Calculated properties

Within r²SCAN ΔSCF on HSE06 geometries, a Ga atom (bonded to 2 N at 1.95 to 1.99 Å and 1 O at 2.22 Å; bonded to the added O; 0.6 Å into the GaN from the interface at the Ga face (0001) of GaN) at an N vacancy with added O (charge 0; spin moment 1 μB; 1.4 Å into the GaN from the interface at the Ga face (0001) of GaN) in a stack of SiO2 on the polar faces of GaN (remark: atoms' shifts narrowly missed their lab check; one small model of the interface; the mean of any spin-split line) is found to have a Ga 2p core-level shift relative to the mean binding energy inside defect-free GaN of 0.27 eV. A Ga atom (with a share of the trapped electrons; neighbours O at 1.89, 1.98 and 2.02 Å; nearest metal Ga at 2.52 Å; 1.69 Å from the defect) at an O vacancy (charge 0; the missing O was bonded to 3 Ga; nearest metals Ga at 1.4 Å, Ga at 1.7 Å, Ga at 2.3 Å, Ga at 3.3 Å and Ga at 3.4 Å) in amorphous Ga2O3 was studied in HSE06 ΔSCF on r²SCAN geometries (remark: not checked against measurements; a learned potential made the glass; includes a lasting rearrangement of the glass), where its Ga 2p core-level binding energy shift relative to the Ga average in the defect-free film equals -0.72 eV. A Ga atom (with a share of the trapped electrons; neighbours O at 1.87, 1.88 and 1.91 Å; nearest metal Ga at 2.70 Å; 1.58 Å from the defect) at an O vacancy (charge 0; the missing O was bonded to 1 In and 2 Ga; nearest metals Ga at 1.5 Å, Ga at 1.6 Å, In at 2.3 Å, Zn at 2.9 Å and Zn at 2.9 Å) in a-InGaZnO (In:Ga:Zn = 1:2:1) was studied in r²SCAN ΔSCF (remark: not checked against measurements; a learned potential made the glass), where its Ga 2p core-level binding energy shift relative to the Ga average in the defect-free film equals -0.64 eV. A Ga atom (with a share of the trapped electrons; neighbours O at 1.84, 1.87 and 1.87 Å; nearest metal In at 2.60 Å; 3.5 Å from the defect) at an O vacancy holding one H (charge -1; as H on metal; the missing O was bonded to 4 In; nearest metals In at 2.2 Å, In at 2.3 Å, In at 2.5 Å, In at 2.6 Å and Ga at 3.5 Å) in a-InGaZnO (In:Ga:Zn = 3:1:1) was studied in r²SCAN ΔSCF (remark: not checked against measurements; a learned potential made the glass; it may ionize in a larger cell; metals trap two of the electrons, and in HSE06 such forms are almost never as stable as charge +1; without the cell's charged background, about 0.2 eV higher per unit of positive charge), where its Ga 2p core-level binding energy shift relative to the Ga average in the defect-free film equals -0.37 eV. A Ga atom (with a share of the trapped electrons; neighbours O at 1.84, 1.89 and 1.94 Å; nearest metal In at 2.74 Å; 1.8 Å from the defect) at an O vacancy (charge 0; the missing O was bonded to 2 In and 1 Ga; nearest metals In at 1.8 Å, Ga at 1.8 Å, In at 2.5 Å, Ga at 3.6 Å and Ga at 3.6 Å) in amorphous In-Ga oxide (In:Ga = 1:2) was studied in HSE06 ΔSCF on r²SCAN geometries (remark: not checked against measurements; a learned potential made the glass), where its Ga 2p core-level binding energy shift relative to the Ga average in the defect-free film equals -0.48 eV. Within HSE06 ΔSCF on r²SCAN geometries, a Ga atom (neighbours O at 1.87, 1.87 and 1.95 Å; H at 1.61 and 2.00 Å; nearest metal Zn at 3.17 Å; 1.61 Å from the defect) at an O vacancy holding two H (charge 0; as two H on metals; the missing O was bonded to 1 In, 1 Ga and 1 Zn; nearest metals Ga at 1.8 Å, Zn at 1.9 Å, In at 2.2 Å, Ga at 3.2 Å and Ga at 3.5 Å) in amorphous In-Ga-Zn oxide (In:Ga:Zn = 3:2:1) (remark: not checked against measurements; a learned potential made the glass) is found to have a Ga 2p core-level binding energy shift relative to the Ga average in the defect-free film of -0.14 eV. Within HSE06 ΔSCF on r²SCAN geometries, a Ga atom (with a share of the trapped electrons; neighbours O at 1.87, 1.90 and 1.92 Å; nearest metal Zn at 2.32 Å; 4.51 Å from the defect) at interstitial H (charge -1; as a hydroxyl; nearest metals Zn at 2.3 Å, Zn at 2.4 Å, Ga at 2.6 Å, Zn at 2.9 Å and Ga at 2.9 Å) in amorphous GaZnO_x (Ga/Zn = 1/1) (remark: not checked against measurements; a learned potential made the glass; metals trap two of the electrons; includes a lasting rearrangement of the glass; without the cell's charged background, about 0.2 eV higher per unit of positive charge) is found to have a Ga 2p core-level binding energy shift relative to the Ga average in the defect-free film of -0.52 eV. Within r²SCAN ΔSCF, the metal atom (of those within 4 Å) whose 1s level changes most at an O vacancy (charge +2) in amorphous Ga-Zn oxide (Ga:Zn = 1:5) (remark: not checked against measurements; a learned potential made the glass; without the cell's charged background, about 0.2 eV higher per unit of positive charge; some sites include a lasting rearrangement of the glass) is found to have a mean Ga 2p core-level binding-energy shift over 4 Ga sites (relative to the Ga mean in the defect-free film) of 0.91 eV, a min. ΔBE(Ga 2p) (4 Ga sites, vs. mean Ga BE of the defect-free film) of 0.58 eV, an Eb(Ga 2p, highest of 4 Ga sites) − Eb(Ga 2p, defect-free film mean) of 1.20 eV, a mean Zn 2p core-level binding-energy shift over 25 Zn sites (relative to the Zn mean in the defect-free film) of 0.90 eV, a min. ΔBE(Zn 2p) (25 Zn sites, vs. mean Zn BE of the defect-free film) of -0.13 eV and an Eb(Zn 2p, highest of 25 Zn sites) − Eb(Zn 2p, defect-free film mean) of 1.94 eV. A Ga atom (neighbours O at 1.86, 1.86 and 1.87 Å; H at 1.55 Å; nearest metal Ga at 3.23 Å; 1.55 Å from the defect) at an O vacancy holding one H (charge +1; as H on metal; the missing O was bonded to 1 In and 2 Ga; nearest metals Ga at 1.7 Å, In at 2.2 Å, Ga at 2.8 Å, Ga at 3.0 Å and Ga at 3.3 Å) in amorphous In-Ga oxide (In:Ga = 1:5) was studied in HSE06 ΔSCF on r²SCAN geometries (remark: not checked against measurements; a learned potential made the glass; includes a lasting rearrangement of the glass; without the cell's charged background, about 0.2 eV higher per unit of positive charge), where its Ga 2p core-level binding energy shift relative to the Ga average in the defect-free film equals -0.51 eV. Within LAK ΔSCF on r²SCAN geometries, a Ga atom (with a share of the trapped electrons; neighbours O at 1.91, 1.92 and 2.09 Å; nearest metal In at 2.82 Å; 2.26 Å from the defect) at an O vacancy holding one H (charge -1; as H on metal; the missing O was bonded to 1 In, 1 Ga and 1 Zn; nearest metals In at 1.8 Å, Zn at 2.1 Å, Ga at 2.3 Å, In at 3.2 Å and In at 3.3 Å) in amorphous In-Ga-Zn oxide (In:Ga:Zn = 2:3:1) (remark: not checked against measurements; a learned potential made the glass; it may ionize in a larger cell; metals trap two of the electrons, and in HSE06 such forms are almost never as stable as charge +1; includes a lasting rearrangement of the glass; without the cell's charged background, about 0.2 eV higher per unit of positive charge) is found to have a Ga 2p core-level binding energy shift relative to the Ga average in the defect-free film of -0.48 eV. Within HSE06 ΔSCF on r²SCAN geometries, a Ga atom (with a share of the trapped electrons; neighbours O at 1.86, 1.89 and 1.90 Å; nearest metal Ga at 2.35 Å; 1.77 Å from the defect) at an O vacancy holding one H (charge -1; as H on metal; the missing O was bonded to 3 Ga; nearest metals Ga at 1.8 Å, Ga at 1.8 Å, Ga at 1.9 Å, Zn at 3.6 Å and Ga at 3.6 Å) in amorphous GaZnO_x (Ga/Zn = 5/1) (remark: not checked against measurements; a learned potential made the glass; metals trap two of the electrons; without the cell's charged background, about 0.2 eV higher per unit of positive charge) is found to have a Ga 2p core-level binding energy shift relative to the Ga average in the defect-free film of -0.96 eV. Within r²SCAN ΔSCF, As on N's site next to Be on Ga's site in wurtzite GaN (space group P63mc) (charge -1, atom: Ga with 3 N at 1.94 to 1.95 Å and 1 As at 2.26 Å, 2.3 Å from the defect) (remark: such values missed their lab check, which had only other elements) is found to have a Ga 2p XPS chemical shift relative to the defect-free host of -0.63 eV, an initial-state component of the gallium 2p XPS chemical shift, referenced to the defect-free host of -0.38 eV and a final-state relaxation contribution to the Ga 2p BE shift from the perfect-lattice value of -0.25 eV. A Ga atom (with a share of the trapped electrons; neighbours O at 1.84, 1.88 and 1.91 Å; nearest metal In at 2.86 Å; 1.61 Å from the defect) at an O vacancy with one H 2.7 Å away (charge -1; as H on metal; the missing O was bonded to 3 In; the metals nearest to the vacant site are Ga at 1.6 Å, In at 2.1 Å, In at 2.1 Å, In at 2.2 Å and In at 3.9 Å) in a-InGaZnO (In:Ga:Zn = 10:1:1) was studied in HSE06 ΔSCF on r²SCAN geometries (remark: not checked against measurements; a learned potential made the glass; it may ionize in a larger cell; metals trap two of the electrons, and in HSE06 such forms are almost never as stable as charge +1; without the cell's charged background, about 0.2 eV higher per unit of positive charge), where its Ga 2p core-level binding energy shift relative to the Ga average in the defect-free film equals -0.39 eV. Be on Ga's site in zinc-blende GaAs (space group F-43m) (charge -1, atom: Ga with 4 As at 2.45 to 2.47 Å, 3.9 Å from the defect) was studied in HSE06 ΔSCF on r²SCAN geometries (remark: such values missed their lab check, which had only other elements; one k-point can split like atoms by about 0.3 eV), where its Ga 2p XPS chemical shift relative to the defect-free host equals -0.27 eV. Within PBEsol ΔSCF on r²SCAN geometries, the Ga(Hf)–Ta(Hf) pair in HfO₄Zr (space group Pc, no. 7) (polar orthorhombic phase, Hf and Zr in alternate (001) planes, charge 0, atom: Ga with 6 O at 1.94 to 2.26 Å, part of the defect) (remark: such values missed their lab check, which had only other elements) is found to have a Ga 2p core-level binding energy shift relative to substitutional Ga on the Hf site in charge state -1 of 0.08 eV. Within r²SCAN ΔSCF, a Ga atom (neighbours O at 1.90, 1.97, 2.00, 2.00, 2.03 and 2.03 Å; nearest metal In at 2.87 Å) in amorphous InGaO_x (In/Ga = 2/1) (pristine, quenched model 3) (remark: not checked against measurements; a learned potential made the glass) is found to have a Ga 2p core-level binding energy shift relative to the Ga average in the defect-free film of -0.67 eV.